Computed values

Al3As2Sb [C222] by DFT (PBEsol) => hole mass (harmonic mean over directions) 0.212 m_e, energy relative to the I-4m2 order -0.661 meV/atom
AlIn2BN4 [Cm, No. 8] by rev-vdW-DF2 (remark: doubtful) => hole mass (harmonic mean over directions) 1.268 m_e